Simulation summary

## Cu on Si's site near the interface of pseudomorphic Si0.75Ge0.25 on Si(001), 2.0 Å into the Si from interface 1, Si coordination 4
HSE06 results
remark: one site in one model; this method missed its lab check
isotropic Cu-63 hyperfine coupling of the atom with the most spin (charge state -2): -46.0 MHz